Computed values

monoclinic PdTi₂Si₂ in No. 12, arsenic replacing silicon (AsSi) (next to 3 Pd, 1 Si and 5 Ti), 1 out of 12
functional: DFT (LDA)
DOS within ~0.4 eV of EF: 0.632 states/eV per atom

orthorhombic W₂B₃ (010) in No. 44, 12.3 Å thick
functional: PET-OMAD-S (machine-learned potential)
surface formation energy: 3.40 J/m²

PdTi₂, slab cut parallel to the (101) plane, approximately 12 Å thick
functional: hybrid DFT (HSE06)
calculated VBM–CBM gap: 0.00 eV

Hf3Ti3Si4 in Amm2
functional: HSEsol
DOS within ~0.4 eV of EF: 0.533 states/eV per atom

BaLa3 in P4/mmm, (110) surface, 7.9 Å film
functional: HISS
DOS within ~0.2 eV of EF: 1.422 states/eV per atom

monoclinic Nb₃LiO₈ in No. 8, magnesium replacing lithium (MgLi), 1 out of 4
functional: r²SCAN+rVV10
remark: doubtful
total spin moment per cell: 0.994 Bohr magnetons

cubic Al₅Se₈ (001) in No. 216, 10.4 Å thick
functional: hybrid DFT (HSE06)
calculated VBM–CBM gap: 0.00 eV

monoclinic Nb₄Ta₂Si₅ in No. 15, tungsten replacing tantalum (WTa), 1 out of 8
functional: hybrid DFT (HSE06)
remark: doubtful: it includes the strain energy of another functional's geometry
energy of substitution: 0.73 eV

orthorhombic RuSrBa₂O₅ in No. 71
functional: DFT-PBEsol
mean bond length at the Sr site for 7-fold coordination: 2.820 angstrom

orthorhombic In₆Mg₅Sr in No. 65
functional: hybrid DFT (HSE06)
remark: doubtful: it includes the strain energy of another functional's geometry
ΔEf: -0.17 eV/atom

BaSiN2 in I-42d
functional: LAK
optical transition energy (median): 7.546 eV

tetragonal AlGaHf in No. 129, tin replacing gallium (SnGa), 1 out of 8
functional: hybrid DFT (HSE06)
DOS within ~0.4 eV of EF: 0.356 states/eV per atom